Simulation summary

[r²SCAN+rVV10] wz-Al0.75Sc0.25N with a cation-site Gd concentration of 16.7%, stress-free, one quasi-random Al28Sc12Gd8N48 cell: average Bader charge of Al = 2.48 e, average Bader charge of Gd = 1.86 e, average Bader charge of Sc = 1.88 e, average Bader charge of N = -2.23 e
[r²SCAN+rVV10] h-BN-like AlN with 33.3% Lu substitution on the cation sublattice, layers constrained to be planar, clamped to the wurtzite phase's (0001) plane at +3% biaxial strain, one quasi-random Al32Lu16N48 cell: average Bader charge of Al = 2.50 e, average Bader charge of Lu = 1.91 e, average Bader charge of N = -2.31 e
[r²SCAN+rVV10] wz-Al0.67Sc0.33N with a cation-site Ga concentration of 16.7%, (0001) film at -1% biaxial strain, one quasi-random Al24Sc16Ga8N48 cell: average Bader charge of Al = 2.49 e, average Bader charge of Sc = 1.88 e, average Bader charge of Ga = 1.64 e, average Bader charge of N = -2.15 e
[r²SCAN+rVV10] cation-deficient wurtzite Al0.67Sc0.33N with 2.08% of cation sites vacant to compensate Si on 6.25% of cation sites, stress-free, one quasi-random Al28Sc16Si3N48 cell: average Bader charge of Al = 2.49 e, average Bader charge of Sc = 1.88 e, average Bader charge of Si = 3.14 e, average Bader charge of N = -2.28 e
[r²SCAN+rVV10] zinc-blende-type AlN alloyed with Li and V at cation fractions of 16.7% and 16.7%, respectively, stress-free, one quasi-random Al32Li8V8N48 cell (remark: an electronic state is unsure): average Bader charge of Al = 2.49 e, average Bader charge of V = 1.97 e, average Bader charge of Li = 0.87 e, average Bader charge of N = -2.13 e
[r²SCAN+rVV10] ZB Al0.67Sc0.33N containing silicon dopants on 12.5% of cation sites and compensating cation vacancies at a site fraction of 4.17%, stress-free, one quasi-random Al24Sc16Si6N48 cell: average Bader charge of Al = 2.49 e, average Bader charge of Sc = 1.87 e, average Bader charge of Si = 3.13 e, average Bader charge of N = -2.26 e
[r²SCAN+rVV10] Mg and V co-doped wurtzite AlN (4.17% and 2.08% of cation sites, respectively), stress-free, one quasi-random Al45Mg2VN48 cell: average Bader charge of Al = 2.50 e, average Bader charge of Mg = 1.69 e, average Bader charge of V = 2.02 e, average Bader charge of N = -2.46 e
[r²SCAN+rVV10] rocksalt-structured AlN with 8.33% of its cation sites taken by Ca and 8.33% by Si, stress-free, one quasi-random Al40Ca4Si4N48 cell: average Bader charge of Al = 2.53 e, average Bader charge of Si = 3.11 e, average Bader charge of Ca = 1.37 e, average Bader charge of N = -2.48 e
[r²SCAN+rVV10] tetragonal (P42/nmc) HfO2:Al with Al at a cation-site fraction of 12.5% and compensating V_O at an O-site fraction of 3.12%, clamped to the polar phase's (111) plane at +2% biaxial strain, in its own lowest orientation, one quasi-random Hf28Al4O62 cell (remark: the tetragonal cell is distorted, and is tetragonal only on average): average Bader charge of Al = 2.58 e, average Bader charge of Hf = 2.73 e, average Bader charge of O = -1.40 e
[r²SCAN+rVV10] h-BN-like AlN with 8.33% Sc substitution on the cation sublattice, layers constrained to be planar, clamped to the wurtzite phase's (0001) plane at 0% biaxial strain, one quasi-random Al44Sc4N48 cell: average Bader charge of Al = 2.53 e, average Bader charge of Sc = 1.85 e, average Bader charge of N = -2.47 e
[r²SCAN+rVV10] wurtzite AlN with La on 33.3% of the cation sites, stress-free, one quasi-random Al32La16N48 cell: average Bader charge of Al = 2.47 e, average Bader charge of La = 1.79 e, average Bader charge of N = -2.24 e
[r²SCAN+rVV10] rocksalt-structured AlN with 16.7% of its cation sites taken by Be and 16.7% by Hf, stress-free, one quasi-random Al32Be8Hf8N48 cell: average Bader charge of Al = 2.53 e, average Bader charge of Hf = 2.40 e, average Bader charge of Be = 1.74 e, average Bader charge of N = -2.38 e
[r²SCAN+rVV10] sphalerite-type AlN with Gd occupying 4.17% of the cation sublattice, stress-free, one quasi-random Al46Gd2N48 cell: average Bader charge of Al = 2.49 e, average Bader charge of Gd = 1.84 e, average Bader charge of N = -2.46 e
[DFT (r2SCAN)] random zinc-blende Ga0.25Al0.75P alloy: average Bader charge of Al = 2.21 e, average Bader charge of Ga = 0.93 e, average Bader charge of P = -1.89 e
[r²SCAN+rVV10] (Mg, O)-codoped Al0.75Sc0.25N in the layered hexagonal structure (buckling fixed at zero, 4.17% cation and 4.17% anion substitution, respectively), stress-free, one quasi-random Al34Sc12Mg2N46O2 cell: average Bader charge of Al = 2.51 e, average Bader charge of Sc = 1.88 e, average Bader charge of Mg = 1.71 e, average Bader charge of N = -2.35 e, average Bader charge of O = -1.66 e
[r²SCAN+rVV10] zinc-blende-type Al0.75Sc0.25N alloyed with Ca and Hf at cation fractions of 2.08% and 2.08%, respectively, stress-free, one quasi-random Al34Sc12HfCaN48 cell: average Bader charge of Al = 2.48 e, average Bader charge of Sc = 1.86 e, average Bader charge of Ca = 1.41 e, average Bader charge of Hf = 2.30 e, average Bader charge of N = -2.30 e
[r²SCAN+rVV10] wz-AlN with a cation-site Cr concentration of 33.3%, stress-free, one quasi-random Al32Cr16N48 cell: average Bader charge of Al = 2.50 e, average Bader charge of Cr = 1.55 e, average Bader charge of N = -2.18 e
[r²SCAN+rVV10] hexagonal Al0.75Sc0.25N (layered, basal planes fixed flat) with 18.8% Mg cation-site occupancy and a compensating N-site vacancy fraction of 6.25%, stress-free, one quasi-random Al27Sc12Mg9N45 cell: average Bader charge of Al = 2.50 e, average Bader charge of Mg = 1.69 e, average Bader charge of Sc = 1.87 e, average Bader charge of N = -2.33 e
[r²SCAN+rVV10] hexagonal Al0.67Sc0.33N (layered, basal planes fixed flat) with 12.5% Be cation-site occupancy and a compensating N-site vacancy fraction of 4.17%, stress-free, one quasi-random Al26Sc16Be6N46 cell: average Bader charge of Al = 2.50 e, average Bader charge of Sc = 1.87 e, average Bader charge of Be = 1.73 e, average Bader charge of N = -2.29 e
[r²SCAN+rVV10] wz-AlN with a cation-site Lu concentration of 8.33%, (0001) film at -1% biaxial strain, one quasi-random Al44Lu4N48 cell: average Bader charge of Al = 2.50 e, average Bader charge of Lu = 1.92 e, average Bader charge of N = -2.45 e
[r²SCAN+rVV10] wz-Al0.67Sc0.33N with a cation-site Ga concentration of 33.3%, stress-free, one quasi-random Sc16Al16Ga16N48 cell: average Bader charge of Al = 2.49 e, average Bader charge of Ga = 1.64 e, average Bader charge of Sc = 1.89 e, average Bader charge of N = -2.01 e
[r²SCAN+rVV10] rock salt AlN with Lu on 41.7% of the cation sites, stress-free, one quasi-random Al28Lu20N48 cell: average Bader charge of Al = 2.50 e, average Bader charge of Lu = 1.95 e, average Bader charge of N = -2.27 e
[r²SCAN+rVV10] Mg and Hf co-doped wurtzite Al0.67Sc0.33N (4.17% and 4.17% of cation sites, respectively), stress-free, one quasi-random Al28Sc16Hf2Mg2N48 cell: average Bader charge of Al = 2.49 e, average Bader charge of Sc = 1.88 e, average Bader charge of Hf = 2.32 e, average Bader charge of Mg = 1.69 e, average Bader charge of N = -2.25 e
[r²SCAN+rVV10] wurtzite AlN with Gd on 8.33% of the cation sites, (0001) film at +2% biaxial strain, one quasi-random Al44Gd4N48 cell: average Bader charge of Al = 2.49 e, average Bader charge of Gd = 1.89 e, average Bader charge of N = -2.44 e